compound	symmetry	theory	ΔH$_{f}$ [eV per atom]
AgCuF$_{3}$	C2/c, monoclinic	r2SCAN+U	-1.61
Mg$_{2}$Ir$_{2}$Si	C2/c, monoclinic	r2SCAN meta-GGA	-0.63